{"compound": "(100)-oriented HfF4 surface", "system": "ligand transfer F* + CCl4 → Cl* + CFCl3, which hands Cl to a top Hf atom (originally bonded to 6 F), 1.52 nm² surface cell", "method": "ωB97M-V//r2SCAN+rVV10", "remark": "r2SCAN+rVV10 missed its lab check on barriers; a more strongly bound state lies off this path", "overall activation barrier including product desorption (maximum energy increase from any state to a subsequent one) [eV]": 0.51}
{"compound": "amorphous InGaZnO4 with 6.9 OH per nm²", "system": "reaction O-H* + O-Mg(C5H5)* → (O)2Mg* + CpH (later ligand exchange; following O-H* + MgCp2 → O-Mg(C5H5)* + CpH; the grafted Mg is bonded to one O and one OH of the surface), 1.16 nm² cell", "method": "HSE06-D3(BJ)//r2SCAN+rVV10", "remark": "r2SCAN+rVV10 missed its lab check on barriers; may be largely strain; one patch of a glass that a learned potential made; the path ends above the lowest product, and the step's own rise may be far lower", "effective energy barrier including the desorption step (largest climb from any state to any later state) [eV]": 1.29}
{"compound": "amorphous SiO2 with 1.4 free OH per nm²", "system": "etch step (*O)2Si(OH)2 + H2O(g) + H2O(g) → (*O)Si(OH)3 + *OH + H2O(g) (H2O breaking the Si-O back bond, with a second H2O as the proton's relay; once the site has reacted with 1 H2O), at the Si that starts bonded to O at 1.61, O at 1.62, O at 1.63 and O at 1.63 Å, whose 1.63 Å bond breaks, 1.45 nm² cell", "method": "rev-vdW-DF2//r2SCAN+rVV10", "remark": "r2SCAN+rVV10 missed its lab check on barriers; a better way to the gas may need less; one patch of a glass that a learned potential made; one site of one small amorphous model; the barrier may be largely the molecule's release from another site; the surface is metastable, as it has a lower form", "overall Ea (max. rise from any state to a later one, incl. desorption) [eV]": 1.02}
{"compound": "fluorinated hexagonal wurtzite (P6_3mc) ZnO(10-10) with 11.9 F/nm²", "system": "ligand transfer F* + SiI(CH3)3 → I* + SiF(CH3)3, which hands I to a top Zn atom (originally bonded to 4 F and 1 O), 1.34 nm² surface cell", "method": "HSE06-D3(BJ)//r2SCAN+rVV10", "remark": "r2SCAN+rVV10 missed its lab check on barriers; a higher saddle may lie on the way; a more strongly bound state lies off this path; the surface is metastable, as it has a lower form", "overall activation barrier including product desorption (maximum energy increase from any state to a subsequent one) [eV]": 0.55}
{"compound": "bare GaAs(110) slab", "system": "etch step (*As)2(*AsBr)GaBr → the surface without it + GaBr(g) (GaBr leaving; once the site has reacted with 1 Br2), 1.35 nm² surface cell", "method": "HSE06-D3(BJ)//r2SCAN+rVV10", "remark": "not checked against measurements; a spin crossing wasn't calculated; it's only for a move to another site; the saddle may be that of another motion", "overall Ea (max. rise from any state to a later one, incl. desorption) [eV]": 2.94}
{"compound": "N ingress at the Sc-terminated (010) face of ScSi", "system": "b > a > c, N adlayer at 10.3 atoms nm⁻², 6 per cell, its weakest-bound atom from the most stable surface site to the most stable site no deeper than 2.15 Å, other adatoms left on the surface", "method": "r2SCAN+rVV10 on rescaled rev-vdW-DF2 geometries", "remark": "not checked against measurements", "effective barrier for the overall process, ZPE not included [eV]": 1.77}
{"compound": "inward diffusion of F at the Mo/Si-terminated tetragonal MoSi2(110) surface", "system": "1.9 F atoms/nm², from its most stable site on the surface to that 2.15 to 4.3 Å deep", "method": "r2SCAN+rVV10 on rescaled rev-vdW-DF2 geometries", "remark": "not checked against measurements; the saddle leads to a state with a displaced host atom", "effective barrier for the overall process, ZPE not included [eV]": 5.88}